compound & method & remark & result \\
\hline
In_1 on Pd(111) & transition-state theory on r²SCAN+rVV10 with PBEsol's prefactor & this method missed its lab check on barriers; the slab's magnetism may be an artefact & rate per path of hopping in the easiest direction (25 °C) 2.5e+10 s⁻¹; rate per path of hopping in the easiest direction (100 °C) 5.6e+10 s⁻¹ \\
Ga_1 on Pt(100) & transition-state theory on PBEsol with r²SCAN+rVV10's prefactor & the same calculation in r2SCAN+rVV10 missed its lab check on barriers & rate per path of hopping in the easiest direction (25 °C) 6.3e-05 s⁻¹; rate per path of hopping in the easiest direction (100 °C) 0.16 s⁻¹; rate per path of hopping in the easiest direction (250 °C) 1300 s⁻¹; rate per path of hopping in the easiest direction (400 °C) 180000 s⁻¹ \\
a single Si adatom on bare InAs(110) & transition-state theory on HSE06//r²SCAN+rVV10 with r²SCAN+rVV10's prefactor & the same calculation in r2SCAN+rVV10 missed its lab check on barriers; the adatom is metastable, as it's lower once it enters or rearranges the surface & rate per path of hopping in the easiest direction (25 °C) 620 s⁻¹; rate per path of hopping in the easiest direction (100 °C) 63000 s⁻¹; rate per path of hopping in the easiest direction (250 °C) 1.2e+07 s⁻¹; rate per path of hopping in the easiest direction (400 °C) 2.3e+08 s⁻¹ \\
atomic Mo on a single ZrS$_{2}$ sheet (1T polytype, isolated adatom) & transition-state theory on r²SCAN+rVV10 & this method missed its lab check on barriers; assumes that the spin changes freely along the path & rate per path of hopping in the easiest direction (25 °C) 2.3e-13 s⁻¹; rate per path of hopping in the easiest direction (100 °C) 2.9e-08 s⁻¹; rate per path of hopping in the easiest direction (250 °C) 0.020 s⁻¹; rate per path of hopping in the easiest direction (400 °C) 33 s⁻¹ \\
Cr adatom on bare GaN(10$\bar{1}$0) & transition-state theory on HSE06//r²SCAN+rVV10 with r²SCAN+rVV10's prefactor & the same calculation in r2SCAN+rVV10 missed its lab check on barriers; the adatom is metastable, as it's lower once it enters or rearranges the surface; assumes that the spin changes freely along the path; the prefactor is assumed, and may be tenfold off & rate per path of hopping in the easiest direction (25 °C) 38000 s⁻¹; rate per path of hopping in the easiest direction (100 °C) 1.8e+06 s⁻¹; rate per path of hopping in the easiest direction (250 °C) 1.5e+08 s⁻¹; rate per path of hopping in the easiest direction (400 °C) 1.7e+09 s⁻¹ \\
single Ni adatom on Au(111) with both in-plane lattice constants reduced by 1.5% & transition-state theory on r²SCAN+rVV10 & not checked against measurements; only a scale, as the barrier is under 3 kT & rate per path of hopping in the easiest direction (250 °C) 1.8e+11 s⁻¹; rate per path of hopping in the easiest direction (400 °C) 3.4e+11 s⁻¹ \\
a single Ta adatom on Ru(0001) under 3% of biaxial compression & transition-state theory on RPBE with r²SCAN+rVV10's prefactor & not checked against measurements & rate per path of hopping in the easiest direction (25 °C) 16000 s⁻¹; rate per path of hopping in the easiest direction (100 °C) 680000 s⁻¹; rate per path of hopping in the easiest direction (250 °C) 4.9e+07 s⁻¹; rate per path of hopping in the easiest direction (400 °C) 5.3e+08 s⁻¹ \\
single Sb adatom on bare CoSi2(111), ending in a Si-Co-Si trilayer & transition-state theory on RPBE with r²SCAN+rVV10's prefactor & the same calculation in r2SCAN+rVV10 missed its lab check on barriers & rate per path of hopping in the easiest direction (25 °C) 34 s⁻¹; rate per path of hopping in the easiest direction (100 °C) 5000 s⁻¹; rate per path of hopping in the easiest direction (250 °C) 1.5e+06 s⁻¹; rate per path of hopping in the easiest direction (400 °C) 3.4e+07 s⁻¹ \\
Ta_1 on W(100) & transition-state theory on r²SCAN+rVV10 & this method missed its lab check on barriers; the slab's magnetism may be an artefact & rate per path of hopping in the easiest direction (25 °C) 7.4e-17 s⁻¹; rate per path of hopping in the easiest direction (100 °C) 4.1e-11 s⁻¹; rate per path of hopping in the easiest direction (250 °C) 0.00014 s⁻¹; rate per path of hopping in the easiest direction (400 °C) 0.62 s⁻¹ \\
a single Al adatom on monolayer 1T-HfSe2 & transition-state theory on rev-vdW-DF2 with r²SCAN+rVV10's prefactor & the same calculation in r2SCAN+rVV10 missed its lab check on barriers & rate per path of hopping in the easiest direction (25 °C) 7.4e+09 s⁻¹; rate per path of hopping in the easiest direction (100 °C) 2.5e+10 s⁻¹; rate per path of hopping in the easiest direction (250 °C) 1e+11 s⁻¹ \\
single Co adatom on Cu(111) with Ga in a quarter of its top layer & transition-state theory on PBEsol with r²SCAN+rVV10's prefactor & not checked against measurements; the added element's arrangement is assumed; only a scale, as the barrier is under 3 kT & rate per path of hopping in the easiest direction (25 °C) 2.4e+11 s⁻¹; rate per path of hopping in the easiest direction (100 °C) 3.7e+11 s⁻¹; rate per path of hopping in the easiest direction (250 °C) 6.1e+11 s⁻¹; rate per path of hopping in the easiest direction (400 °C) 7.9e+11 s⁻¹ \\
a single Ag adatom on monolayer 1T-HfS2 & transition-state theory on rev-vdW-DF2 with r²SCAN+rVV10's prefactor & the same calculation in r2SCAN+rVV10 missed its lab check on barriers & rate per path of hopping in the easiest direction (25 °C) 3.4e+09 s⁻¹; rate per path of hopping in the easiest direction (100 °C) 1.1e+10 s⁻¹; rate per path of hopping in the easiest direction (250 °C) 4.5e+10 s⁻¹ \\
Zn_1 on Mo(211) & transition-state theory on RPBE with r²SCAN+rVV10's prefactor & the same calculation in r2SCAN+rVV10 missed its lab check on barriers & rate per path of hopping in the easiest direction (25 °C) 8e+07 s⁻¹; rate per path of hopping in the easiest direction (100 °C) 6.3e+08 s⁻¹; rate per path of hopping in the easiest direction (250 °C) 6.7e+09 s⁻¹; rate per path of hopping in the easiest direction (400 °C) 2.5e+10 s⁻¹ \\
a single Ge adatom on bare MgO(100) & transition-state theory on PBEsol with r²SCAN+rVV10's prefactor & the same calculation in r2SCAN+rVV10 missed its lab check on barriers; assumes that the spin changes freely along the path & rate per path of hopping in the easiest direction (25 °C) 170 s⁻¹; rate per path of hopping in the easiest direction (100 °C) 16000 s⁻¹; rate per path of hopping in the easiest direction (250 °C) 2.7e+06 s⁻¹; rate per path of hopping in the easiest direction (400 °C) 4.7e+07 s⁻¹ \\
isolated silver adatom on the (0001) surface of cobalt subjected to 3% tensile biaxial strain & transition-state theory on r²SCAN+rVV10 with RPBE's prefactor & not checked against measurements; only a scale, as the barrier is under 3 kT & rate per path of hopping in the easiest direction (25 °C) 1.4e+11 s⁻¹; rate per path of hopping in the easiest direction (100 °C) 2.1e+11 s⁻¹; rate per path of hopping in the easiest direction (250 °C) 3.3e+11 s⁻¹; rate per path of hopping in the easiest direction (400 °C) 4.2e+11 s⁻¹ \\
H_1 on Fe(100) & transition-state theory on RPBE & the same calculation in r2SCAN+rVV10 missed its lab check on barriers & rate per path of hopping in the easiest direction (25 °C) 1.9e+12 s⁻¹ \\
a single Mn adatom on Ir(100) & transition-state theory on PBEsol with r²SCAN+rVV10's prefactor & the same calculation in r2SCAN+rVV10 missed its lab check on barriers & rate per path of hopping in the easiest direction (25 °C) 0.025 s⁻¹; rate per path of hopping in the easiest direction (100 °C) 18 s⁻¹; rate per path of hopping in the easiest direction (250 °C) 31000 s⁻¹; rate per path of hopping in the easiest direction (400 °C) 1.9e+06 s⁻¹ \\
isolated Mn adatom on O-terminated TiN(111) (a full O monolayer in place of the next N layer) & transition-state theory on r²SCAN+rVV10 & this method missed its lab check on barriers; an idealized termination & rate per path of hopping in the easiest direction (25 °C) 1.6e+06 s⁻¹; rate per path of hopping in the easiest direction (100 °C) 3.6e+07 s⁻¹; rate per path of hopping in the easiest direction (250 °C) 1.2e+09 s⁻¹; rate per path of hopping in the easiest direction (400 °C) 8.9e+09 s⁻¹ \\
a single Mn adatom on Mg(0001) & transition-state theory on PBEsol with r²SCAN+rVV10's prefactor & the same calculation in r2SCAN+rVV10 missed its lab check on barriers; only a scale, as the barrier is under 3 kT & rate per path of hopping in the easiest direction (25 °C) 5.8e+11 s⁻¹; rate per path of hopping in the easiest direction (100 °C) 7.1e+11 s⁻¹; rate per path of hopping in the easiest direction (250 °C) 8.9e+11 s⁻¹; rate per path of hopping in the easiest direction (400 °C) 1e+12 s⁻¹ \\
atomic Na on a single PtSe$_{2}$ sheet (1T polytype, isolated adatom) & transition-state theory on rev-vdW-DF2 with r²SCAN+rVV10's prefactor & the same calculation in r2SCAN+rVV10 missed its lab check on barriers; only a scale, as the barrier is under 3 kT & rate per path of hopping in the easiest direction (100 °C) 1.4e+11 s⁻¹; rate per path of hopping in the easiest direction (250 °C) 3.2e+11 s⁻¹; rate per path of hopping in the easiest direction (400 °C) 5.1e+11 s⁻¹ \\
single Co adatom on Ta(110) with both in-plane lattice constants reduced by 3% & transition-state theory on r²SCAN+rVV10 & not checked against measurements; functionals disagree on its spin & rate per path of hopping in the easiest direction (25 °C) 53000 s⁻¹; rate per path of hopping in the easiest direction (100 °C) 1.8e+06 s⁻¹; rate per path of hopping in the easiest direction (250 °C) 1e+08 s⁻¹; rate per path of hopping in the easiest direction (400 °C) 9.8e+08 s⁻¹ \\
Ge₁ on bare wurtzite ZnO(10$\bar{1}$0) & transition-state theory on rev-vdW-DF2 with r²SCAN+rVV10's prefactor & the same calculation in r2SCAN+rVV10 missed its lab check on barriers; the adatom is metastable, as it's lower once it enters or rearranges the surface; the prefactor is assumed, and may be tenfold off; only a scale, as the barrier is under 3 kT & rate per path of hopping in the easiest direction (400 °C) 1.2e+11 s⁻¹ \\
F adatom on bare NiAl(110) & transition-state theory on RPBE with r²SCAN+rVV10's prefactor & the same calculation in r2SCAN+rVV10 missed its lab check on barriers & rate per path of hopping in the easiest direction (25 °C) 3.1e+09 s⁻¹; rate per path of hopping in the easiest direction (100 °C) 1.2e+10 s⁻¹; rate per path of hopping in the easiest direction (250 °C) 5.4e+10 s⁻¹ \\
isolated V adatom on θ-TaN (0001) whose next N sites are all taken by NH & transition-state theory on RPBE with rev-vdW-DF2's prefactor & the same calculation in r2SCAN+rVV10 missed its lab check on barriers; an idealized termination & rate per path of hopping in the easiest direction (25 °C) 2.3e-13 s⁻¹; rate per path of hopping in the easiest direction (100 °C) 3.3e-08 s⁻¹; rate per path of hopping in the easiest direction (250 °C) 0.026 s⁻¹; rate per path of hopping in the easiest direction (400 °C) 47 s⁻¹ \\
Ti_1 on Ni(100) & transition-state theory on RPBE & the same calculation in r2SCAN+rVV10 missed its lab check on barriers & rate per path of hopping in the easiest direction (25 °C) 160 s⁻¹; rate per path of hopping in the easiest direction (100 °C) 19000 s⁻¹; rate per path of hopping in the easiest direction (250 °C) 4.2e+06 s⁻¹; rate per path of hopping in the easiest direction (400 °C) 8.4e+07 s⁻¹ \\
a single Pb adatom on Si(100)-(2×1), with one H on each dimer atom & transition-state theory on HSE06//r²SCAN+rVV10 & the same calculation in r2SCAN+rVV10 missed its lab check on barriers; assumes that the spin changes freely along the path; the prefactor is assumed, and may be tenfold off & rate per path of hopping in the easiest direction (25 °C) 3.6e-13 s⁻¹; rate per path of hopping in the easiest direction (100 °C) 5.3e-08 s⁻¹; rate per path of hopping in the easiest direction (250 °C) 0.045 s⁻¹; rate per path of hopping in the easiest direction (400 °C) 93 s⁻¹ \\
isolated Rh adatom on single-layer MoTe$_{2}$ & transition-state theory on HSE06//r²SCAN+rVV10 with r²SCAN+rVV10's prefactor & the same calculation in r2SCAN+rVV10 missed its lab check on barriers & rate per path of hopping in the easiest direction (25 °C) 7.6 s⁻¹; rate per path of hopping in the easiest direction (100 °C) 2000 s⁻¹; rate per path of hopping in the easiest direction (250 °C) 1.1e+06 s⁻¹; rate per path of hopping in the easiest direction (400 °C) 3.8e+07 s⁻¹ \\
B_1 on Re(0001) & transition-state theory on PBEsol with r²SCAN+rVV10's prefactor & the same calculation in r2SCAN+rVV10 missed its lab check on barriers & rate per path of hopping in the easiest direction (25 °C) 70000 s⁻¹; rate per path of hopping in the easiest direction (100 °C) 3e+06 s⁻¹; rate per path of hopping in the easiest direction (250 °C) 2.2e+08 s⁻¹; rate per path of hopping in the easiest direction (400 °C) 2.3e+09 s⁻¹ \\
Al_1 on Os(0001) & transition-state theory on r²SCAN+rVV10 & this method missed its lab check on barriers & rate per path of hopping in the easiest direction (25 °C) 8.8e+07 s⁻¹; rate per path of hopping in the easiest direction (100 °C) 7.7e+08 s⁻¹; rate per path of hopping in the easiest direction (250 °C) 9.1e+09 s⁻¹; rate per path of hopping in the easiest direction (400 °C) 3.6e+10 s⁻¹ \\
Cu_1 on Ag(110) & transition-state theory on PBEsol with r²SCAN+rVV10's prefactor & the same calculation in r2SCAN+rVV10 missed its lab check on barriers & rate per path of hopping in the easiest direction (25 °C) 2e+07 s⁻¹; rate per path of hopping in the easiest direction (100 °C) 2.1e+08 s⁻¹; rate per path of hopping in the easiest direction (250 °C) 3e+09 s⁻¹; rate per path of hopping in the easiest direction (400 °C) 1.3e+10 s⁻¹ \\
Ta adatom on bare WC(0001), W-terminated & transition-state theory on r²SCAN+rVV10 & this method missed its lab check on barriers & rate per path of hopping in the easiest direction (25 °C) 160000 s⁻¹; rate per path of hopping in the easiest direction (100 °C) 4.3e+06 s⁻¹; rate per path of hopping in the easiest direction (250 °C) 1.9e+08 s⁻¹; rate per path of hopping in the easiest direction (400 °C) 1.5e+09 s⁻¹ \\